Calculated properties

Q: What does PBE give for SmPdTl [P-62m]?
A: The formation energy is -0.65 eV per atom.

Task: estimate the PBE result for Sc2Cu [#139].
Answer: formation energy -0.15 eV per atom

Task: estimate the r2SCAN result for BaP2N4 [P-62m].
Answer: formation energy -1.04 eV per atom

Q: What does HSEsol give for BeB2S4 [I-42m]?
A: The formation energy is -0.64 eV per atom.